Simulation summary

compound; symmetry; case; theory; remark; result; lab value
Cu2HfSe2Te; P-1; P_Se center (next to 3 Cu and 1 Hf), 1 in 8; DFT-HSE06; -; "theoretical widest band gap in the vicinity of the Fermi level 0.620 eV; theoretical energy of the lowest unoccupied state relative to the highest occupied state 0.000 eV"; -
ZrPd12Bi3; P4/mmm; V_Pd⁰ center (site 3 of 5), 32-atom cell, from the pure elements; PET-OMat-S (machine-learned potential); -; defect formation energy 0.80 eV; -
SrAl2S2Se2; Cccm; -; DFT-PBEsol; -; "hole effective mass mh* harmonically averaged over directions 0.744 m₀; G_Hill 22.78 GPa; modulus of elasticity (Hill average) 56.86 GPa; maximum zone-centre phonon frequency ω_max of the modelled cell 474.8 cm⁻¹; Hill-averaged Poisson ratio 0.248; polycrystalline P-wave velocity 4.394 km s⁻¹"; -
BeH2; I-42d; -; DFT-r2SCAN; -; "lattice parameter along the a axis 4.002 Å; lattice constant c 6.054 Å"; -
LaYTe2O2; Aea2; -; SevenNet-0 (machine-learned potential); -; atomic volume 22.5 Å3/atom; -
Sn3Ge8Si3; P1; -; r2SCAN+SOC; -; electronic density of states near the Fermi level (within about 0.4 eV) 0.056 states/eV per atom; -
PbCdSe2; R3m; P_Se center (3-fold site), 1 in 14; DD-RSH-CAM; -; "net spin magnetization integrated over the cell 1 μB; max. atomic spin moment ms 0.221 μB"; -
La3RhPt2Sn3; P-62m; -; DFT-PBEsol; -; heat of formation -1.07 eV per atom; -
SrLa2S2F4; I4/mmm; Ba_La center, 1 in 10; DFT-r2SCAN; -; "lattice parameter along the a axis 4.080 Å; lattice constant c 19.83 Å; average bond length at the dopant site (9 nearest neighbors) 2.959 Å; change in cell volume per atom 1.343 %"; -
ZnMoN2; P63/mmc; (11-20) surface, 7.2 Å film; SG4; -; work function φ 3.84 eV; -
Cs2SrSn2Se4; C2/m; (010) surface plane, 8.5 Å film; r2SCAN+D3(BJ)-ATM; doubtful: the cells may differ in a second way, such as a distortion that only some of them made, so their differences needn't come from the stated change; surface energy per unit area 0.38 J/m^2; -
VSn2; P6_422; (0001) surface plane, 4.9 Å film; HSEsol; -; theoretical energy band gap 0.00 eV; -
IrNi4; I4/m; (101) surface plane, 9.0 Å film; DFT-HSE06; -; total magnetic moment per atom 0.93 μB per atom; -
ordered Si0.5Ge0.5; Pmma; -; DFT-HSE06; -; theoretical energy band gap 0.95 eV; Si0.5Ge0.5 (alloy, amorphous): optical gap = 1.43 eV (film, hydrogenated a-Si,Ge:H, about 50 at.% Ge, magnetron sputtered, Tauc plot)
IrZnGa; P-62m; neutral Ga vacancy, 27-atom cell, from the pure elements; optPBE-vdW; doubtful: it includes the strain energy of another functional's geometry; defect formation energy 1.38 eV; -
Li4Be2SnGe; P-4m2; -; WC; doubtful: it includes the strain energy of another functional's geometry; Li2BeSn–Li2BeGe mixing energy (F-43m endmembers as reference) 11.33 meV/atom; -
K4In4As3P; P1; -; DFT-r2SCAN; -; atomic volume 30.7 Å3/atom; -
HfCrRuAl; F-43m; -; DFT-PBEsol; -; "lattice parameter along the a axis 6.226 Å; crystal density 9.867 g/cm³; average nearest-neighbor distance ⟨dNN⟩ 2.696 Å; shortest interatomic distance d_min 2.696 Å"; -
Sc10In3Te3; P-62m; Al_In center, 1 in 6; DFT-r2SCAN; -; substitution energy 0.24 eV; -
Y2ScRh3; -; (010) film, about 14 Å thick ({110} on the underlying cubic axes); HISS+SOC; doubtful; electronic density of states near the Fermi level (within about 0.2 eV) 0.468 states/eV per atom; -
V5Mo7; C2/m; (100) surface plane, 6.5 Å film; DFT-r2SCAN; -; surface energy per unit area 3.11 J/m^2; -
MgPbSSe; P-6m2; Se_Pb⁰ center, 32-atom cell, from the pure elements; rVV10; -; defect formation energy 2.06 eV; -
ordered MoSe0.5Te1.5; -; sheet; HSE12; doubtful; work function φ 4.35 eV; -
Ga7P3AsSb3; Cm; V_Ga⁰ center (site 7 of 7), 42-atom cell, from the pure elements; r2SCAN+D3(BJ); -; defect formation energy 2.61 eV; -